DFT results

Calculations on the (100) surface of SnGe2 (space group I-4m2) (6.3 Å film, hydrogen-capped) with MACE-MPA-0 (machine-learned potential) yield a surface formation energy with respect to the bulk and H2 molecules of 0.364 J/m².

Calculations on the (100) facet of SnGe4C (space group I-4m2, No. 119) (hydrogen-terminated film, 3.8 Å thick) with DFT-r2SCAN yield a surface formation energy with respect to the bulk and H2 molecules of -0.058 J/m².